DFT results

PET-OMat-S (machine-learned potential) run on rhombohedral InBP2 (space group R3m, rhombohedral) finished: lowest ω_opt(Γ) (< 0 if imaginary) = 108.4 1/cm
HSE06@PBE run on tetragonal Cs3TaO8 (space group I-42m, tetragonal), fixed Rb3TaO8 cell finished: theoretical E_gap = 5.6 eV
DFT (PBE) run on tetragonal NiAg2Al3 (space group P4/mmm, tetragonal) finished: lattice parameter along the a axis = 2.954 Å, length of lattice vector c = 10.38 Å, mass density = 6.515 g cm⁻³, average nearest-neighbour interatomic distance = 2.662 Å, shortest center-to-vertex distance in the Al coordination polyhedron = 2.507 Å, longest center-to-vertex distance in the Al coordination polyhedron = 2.954 Å
DFT (PBEsol) run on LaScIn6 (space group P4/mmm) (remark: doubtful) finished: near-Fermi-level density of states (DOS, window half-width ≈ 0.2 eV) = 0.472 states/eV per atom